Calculated properties

r2SCAN meta-GGA gives the recoil ejection of F from the surface of initially adsorbate-free Al(110) slab with F added at an areal density of 8.9 nm⁻² (T = 0 K, cell area A = 0.90 nm², outward recoil ⊥ surface, outermost F bound to 1 surface Al) an interatomic distance in the F–Al bond to the surface before momentum transfer of 1.64 Å, an initial Bader charge of the F recoil atom of -0.83 e and an average QTAIM charge of the Al atoms directly bonded to it before the impulse of 2.53 e.